First-principles data

When B on C's site next to P on Si's site in 3C-SiC in F-43m (3C polytype, charge +1, spin 1/2, about Cs symmetry, nucleus: C with 4 Si at 1.88 to 1.89 Å, 3.08 Å from the atom with the most spin, mean of 2 alike) is calculated with r2SCAN on HSE06 geometries (remark: probably depends on the cell's size; in a test radical the isotropic part was over 25% off the all-electron value), the carbon-13 contact hyperfine coupling is 3.81 MHz and the ¹³C anisotropic hyperfine parameter b (A∥ = a + 2b) is 2.61 MHz.

We ran r2SCAN+rVV10 on r2SCAN geometries on an extra Mn atom in organosilicate glass (SiCOH) with CH2 as a quarter of its bridges (Fermi level at mid-gap) (remark: not checked against measurements; the glass is a bond-switching model; no lower charge was tried) and found that its most stable charge state is 0.00 e.

When Si$_3$H$_8$* → SiH$_3$SiH$_2$SiH$_2$* + H* on Co/Si-terminated CoSi(100) with 4.3 preadsorbed PF$_3$ per nm² (lateral cell area: 1.17 nm²) is calculated with rev-vdW-DF2 (remark: this method missed its lab check on clean surfaces' barriers; the clean surface's value is doubtful), the TS energy shift, covered minus clean surface, gas-referenced is 2.19 eV.

When a Si atom (bonded to 3 O at 1.62 to 1.64 Å and 1 C at 1.96 Å; 1.0 Å from the defect's centre; 1.4 Å into the amorphous SiO2 from the interface at the C face (000-1) of 4H-SiC) at an O vacancy (charge 0; 0.6 Å into the amorphous SiO2 from the interface at the C face (000-1) of 4H-SiC) in a stack of nitrided SiO$_2$ film on the polar 4H-SiC surfaces is calculated with HSE06 (remark: one small model of the interface; a lower structure may be missing), the ground-state IAO charge of Si is 1.66 e.

When a $\mathrm{C_{O}}$ center in zircon (ZrSiO$_4$) (dopant-favourable growth limit, (Δμ_C, Δμ_O) = (0, -4.36) eV with respect to the elements) is calculated with r2SCAN with HSE06 band edges (remark: an unsure finite-size correction; not checked against measurements), the charge-state +6 formation energy (E$_F$ at the VB maximum) is -8.68 eV and the charge-state +4 formation energy (E$_F$ at the VB maximum) is -6.34 eV.

When a Ga atom (neighbours O at 1.91, 1.95, 2.00 and 2.06 Å; H at 1.67 Å; nearest metal Zn at 2.90 Å; 1.67 Å from the defect) at an O vacancy holding two H (charge +2; as one H on metal and a hydroxyl; the missing O was bonded to 1 In, 1 Ga and 1 Zn; nearest metals Zn at 1.9 Å, Ga at 2.1 Å, In at 2.9 Å, Ga at 3.3 Å and Ga at 3.3 Å) in amorphous indium gallium zinc oxide with an atomic ratio of In:Ga:Zn = 1:2:1 is calculated with r²SCAN (remark: such values missed their lab check; a learned potential made the glass), the ⁷¹Ga NMR quadrupolar coupling parameter C_Q is -9.3 MHz and the quadrupolar asymmetry parameter η$_Q$ is 0.43.

When Bi/Sc co-doped CaTiO$_3$ perovskite (2 Bi replacing Ca and 2 Sc replacing Ti per 8 f.u.) (single quasirandom supercell with P1 symmetry at zero stress) is calculated with r2SCAN+rVV10 (remark: not checked against measurements), the ⟨Bi–X⟩ bond length is 2.389 Å, the shortest Bi–X bond (X = any bonded atom) is 2.255 Å, the Bi-site ECoN is 6.1, the maximum displacement of bismuth atoms from their ideal sites is 0.40 Å, the ⟨Ca–X⟩ bond length is 2.459 Å and the shortest Ca–X bond (X = any bonded atom) is 2.304 Å.

We ran r2SCAN+rVV10 on SiH2(NEt2)2 adsorbed on bare β-Ga2O3(010) (coverage 0.49 × 10¹⁴ cm⁻², molecular state) (remark: not checked against measurements; partly dissociated, with a bond stretched by over 18%; the surface is metastable, as it has a lower form; at best metastable, as a reacted form is lower in r2SCAN+rVV10) and found that its electronic adsorption energy ΔE$_{ads}$, exothermic negative is -3.07 eV.

We ran LAK on r2SCAN geometries on an O atom (bonded to 2 Ga and 2 Zn at 1.82 to 2.29 Å) in amorphous Ga-Zn oxide (Ga:Zn = 5:1) (defect-free, quenched sample 3) (remark: such values missed their lab check; a learned potential made the glass; the sign means little, as η is near 1) and found that its nuclear quadrupole coupling constant C_Q of ¹⁷O is 3.24 MHz.

We ran r²SCAN on Zn and Hf co-doped wurtzite Al$_{0.67}$Sc$_{0.33}$N (2.08% and 2.08% of cation sites, respectively) (stress-free, one Al$_{30}$Sc$_{16}$HfZnN$_{48}$ SQS, homogeneous ferroelectric reversal along the path through the layered-hexagonal nonpolar reference) (remark: the same calculation in r2SCAN+rVV10 missed its lab check; real films switch at far lower fields) and found that its intrinsic coercive field from the maximum slope of the switching path, forward is 12.2 MV/cm and its backward intrinsic coercive field (maximum-slope estimate from the switching path) is 11.5 MV/cm.

When gaseous n-C4F9 (name: nonafluorobutyl radical) is calculated with G0W0@ωB97X-D3(BJ)//ωB97X-D3(BJ) (remark: not checked against measurements), the binding energy of the occupied level numbered 7 from the HOMO, degenerate sets counted once is 17.0 eV, the binding energy of the occupied level numbered 8 from the HOMO, degenerate sets counted once is 17.4 eV, the binding energy of the occupied level numbered 9 from the HOMO, degenerate sets counted once is 17.8 eV, the binding energy of the occupied level numbered 10 from the HOMO, degenerate sets counted once is 18.0 eV, the binding energy of the occupied level numbered 11 from the HOMO, degenerate sets counted once is 18.5 eV and the binding energy of the occupied level numbered 12 from the HOMO, degenerate sets counted once is 19.4 eV.

When Sb on N's site in wurtzite AlN in P63mc (net spin 2 μB at charge +2 and 1 μB at charge +1) is calculated with HSE06 (remark: the spin is unsure), the ΔQ (+2/+1) is 1.32 amu^½ Å and the maximum ionic displacement between the +2 and +1 charge states is 0.09 Å.

We ran ωB97X-D3(BJ) on the gas-phase insertion ScCp2Cl + SiCl2 → Sc(SiCl3)Cp2 (remark: the bond is only partly broken in the product) and found that its Hirshfeld atomic charge q(Sc) in the product is 0.31 e and its Hirshfeld atomic charge q(Si) in the product is 0.16 e.

When a $\mathrm{Hf_{Ga}}$ center in zincblende gallium monoarsenide in F-43m (charge state q = 0, spin S = 1/2, defect density 1×10²⁰ cm⁻³) is calculated with r2SCAN + T-matrix and Boltzmann transport (remark: this method missed its lab check; leaves out scattering by the defect's spin or reorientation; the force constants are rough; sensitive to a small gap between the defect's levels), the phonon thermal conductivity k$_{ph}$ at room temperature for a Casimir length of 20 nm is 5.41 W m-1 K-1, the phonon thermal conductivity k$_{ph}$ at room temperature for a Casimir length of 100 nm is 9.89 W m-1 K-1 and the phonon thermal conductivity k$_{ph}$ at room temperature for a Casimir length of 1000 nm is 15.4 W m-1 K-1.

We ran DD-r2SCAN on a $\mathrm{B_{N}}$ center in hexagonal boron nitride (net magnetization 1 μB (q = +1), 0 μB (q = 0)) (remark: such values missed their lab check) and found that its ΔE$_{rel}$ at q = +1, initial geometry q = 0 is 0.71 eV and its ΔE$_{rel}$ at q = 0, initial geometry q = +1 is 1.64 eV.

When the $\mathrm{P_{Ge}}$–$\mathrm{O_{i}}$ center in zincblende SiGe (an ordered alloy, charge +1, Cs symmetry, local vibrational mode: the highest of 7, mainly a stretch of Si-O) is calculated with r²SCAN, the fractional contribution of the defect's oxygen atom to the kinetic energy of the mode is 0.76, the fraction of the mode's kinetic energy on a Si atom 1.60 Å from the defect's O atom is 0.23 and the tilt of the defect O atom's oscillation direction away from ⟨111⟩ is 7 degrees.

We ran r2SCAN+rVV10//rev-vdW-DF2 on the reaction CH3* → CH2* + H* on Al/Cu-terminated η2-CuAl(001) (axes b < c < a) (remark: the same calculation in rev-vdW-DF2 missed its lab check) and found that its activation barrier relative to the adsorbed reactant is 1.89 eV.

We ran r2SCAN-D4/SMD//B3LYP-D4 on the aqueous cleavage of the Ti-N bond of TiF3-NH2 (a cluster model of the oxidised surface of a nitride of Ti) by HO2⁻ (keeping its O-O bond) (3 further explicit waters, etchant at 1 mol/L, a path on which the metal first binds the new group) (remark: this method missed its lab check; the metal has fewer neighbors than in many solids, so may react far more easily than its film; the metal may hold too few waters; ωB97M-V's barriers on metals are below measured ones) and found that its ΔG‡(25 °C, largest rise from reactants or any earlier minimum) is 31.2 kJ/mol and its base-10 logarithm of the per-bond Eyring rate in s⁻¹ at 25 °C and an etchant concentration of 1 mol L⁻¹ is 7.3.

We ran HISS on N vacancy close to the Al$_{0.25}$Ga$_{0.75}$N(0001)/Al$_2$O$_3$ interface (6.1 Å into the Al$_{0.25}$Ga$_{0.75}$N from interface 2 (N-face (000-1) Al$_{0.25}$Ga$_{0.75}$N against Al$_2$O$_3$), site bonded to 4 Ga) (remark: one site in one model; the same calculation in HSE06 missed its lab check) and found that its ε(+1/-1) − E$_{VBM}$, Al$_{0.25}$Ga$_{0.75}$N is 3.97 eV.

When an In atom (bonded to 5 O and 1 H; to 6 O without the defect; 2.03 Å from the defect) at an O vacancy holding one H (charge -1; as H on metal; the missing O was bonded to 3 In and 1 Ga; nearest metals In at 1.9 Å, In at 2.0 Å, Ga at 2.1 Å, In at 2.7 Å and Ga at 3.7 Å) in amorphous In-Ga oxide (In:Ga = 3:1) is calculated with LAK on r2SCAN geometries (remark: such values missed their lab check, which had only other elements; a learned potential made the glass; it may ionize in a larger cell; metals trap two of the electrons, and in HSE06 such forms are almost never as stable as charge +1), the C_Q (e²qQ/h) of ¹¹⁵In is -264 MHz.

When InAs (F-43m) with Sb on 3.12% of the As sites (5.6×10²⁰ cm⁻³) (periodic array of neutral dopants, at the undoped r2SCAN+rVV10 lattice, no spin-orbit coupling) is calculated with r²SCAN (remark: the same calculation in HSE06 missed its lab check), the calculated shift in bandgap energy from the undoped to the doped crystal (host-like band edges) is 0.010 eV.

We ran HSE06 on a V_O–NH complex near the o-Hf$_{0.5}$Zr$_{0.5}$O$_2$(100)/a-Al$_2$O$_3$ interface (at a depth of 0.7 Å in amorphous Al$_2$O$_3$ from interface 1) (remark: one site in one model; a lower structure may be missing; not checked against measurements) and found that its E$_b$ (positive if bound) relative to an isolated NH radical at fixed charge +2 is 0.90 eV, its binding energy (positive if bound) relative to a free NH radical (Fermi level at the VBM of orthorhombic Hf0.5Zr0.5O2) is 0.90 eV and its binding energy (positive if bound) relative to a free NH radical (Fermi level at mid-gap of orthorhombic Hf0.5Zr0.5O2) is 2.64 eV.

When a free-standing wire, 0.87 nm across and running along [100], of Ru$_2$Si in Pnma (24-atom Ru$_{16}$Si$_8$ repeat unit) is calculated with RPBE on rescaled r2SCAN geometries (remark: partly reconstructed from the ideal cut), the g(E$_F$), electronic density of states per atom at the Fermi level is 0.659 states/(eV atom).

We ran rev-vdW-DF2 on the band of the O-H stretch of hydrogen-bonded OH bonded to two Hf (one mode per cell) at the reacting site before the step O-H* + SiMe3(NMe2) → O-SiMe3* + HNMe2 on amorphous HfO2 with 6.7 OH per nm² (1.2 nm² cell) (remark: one small patch, and a learned potential made the glass) and found that its average bond length for the stretching mode is 0.993 Å.